Simulation summary

crystal, symmetry, case, theory, result
C54 TiGe2, -, -, r2SCAN, maximum first-shell Ti–neighbour separation r_max 2.913 Å
SrTiO3, "P21/m, No. 11", uniaxial strain ∥ [001]: +3%, r2SCAN, maximum first-shell Ti–neighbour separation r_max 2.029 Å
Sc4TiVNi6, "C2/m, No. 12", at a pressure of 5 GPa, r2SCAN, maximum first-shell Ti–neighbour separation r_max 2.576 Å; change in cell volume -3.789 %
Ti4Co7Ni, "P2/m, No. 10", at a pressure of 10 GPa, r2SCAN, maximum first-shell Ti–neighbour separation r_max 2.824 Å; change in cell volume -3.993 %
B19 TiAu martensite, -, "biaxial ε_∥ = -2%, (100) plane", r2SCAN, maximum first-shell Ti–neighbour separation r_max 2.912 Å; out-of-plane strain normal to (100) 1.360 %
TiCr5, C2/m, -1.6% biaxial strain in the (010) plane, r2SCAN, maximum first-shell Ti–neighbour separation r_max 2.851 Å; out-of-plane strain normal to (010) 1.732 %
C49 TiSi2, -, "biaxial ε_∥ = +1%, (100) plane", r2SCAN, maximum first-shell Ti–neighbour separation r_max 2.813 Å; out-of-plane strain normal to (100) -0.572 %
Ti2TaMoNb2C6, "C2, No. 5", "biaxial ε_∥ = -1%, (001) plane", r2SCAN, maximum first-shell Ti–neighbour separation r_max 2.201 Å; out-of-plane strain normal to (001) 0.622 %
FeB-type TiSi, "Pnma, No. 62", "biaxial ε_∥ = +0.5%, (001) plane", r2SCAN, maximum first-shell Ti–neighbour separation r_max 2.757 Å; out-of-plane strain normal to (001) -0.249 %
Ti6HfNb2In3, "Cmmm, No. 65", -, r2SCAN, maximum first-shell Ti–neighbour separation r_max 3.534 Å
Ti5Te, "Cmmm, No. 65", at a pressure of 12 GPa, PBEsol, maximum first-shell Ti–neighbour separation r_max 3.048 Å; change in cell volume -8.491 %
Pb2ZrTiO6, "Cm, No. 8", "biaxial ε_∥ = -1.5%, (010) plane", HSE06, maximum first-shell Ti–neighbour separation r_max 1.926 Å; out-of-plane strain normal to (010) 0.989 %
KLaTi2O6, "C2/m, No. 12", uniaxial strain ∥ [010]: +2%, r2SCAN, maximum first-shell Ti–neighbour separation r_max 1.981 Å; mean transverse strain ε_trans -0.447 %
MgZrTiO5, "Cmc21, No. 36", at a pressure of 2 GPa, r2SCAN, maximum first-shell Ti–neighbour separation r_max 2.173 Å; change in cell volume -1.218 %
beta-Bi2Ti4O11, -, uniaxial strain ∥ [010]: +0.5%, HSE06, maximum first-shell Ti–neighbour separation r_max 2.260 Å; mean transverse strain ε_trans -0.198 %
TiRh5, "Cmmm, No. 65", uniaxial strain ∥ [001]: -1%, r2SCAN, maximum first-shell Ti–neighbour separation r_max 2.697 Å; mean transverse strain ε_trans 0.334 %